Computed values

WRh₇ in Fm3̄m, neutral Bᵢ, 32-atom cell, Rh-rich growth conditions by r²SCAN (remark: doubtful) → defect formation enthalpy ΔHf 0.12 eV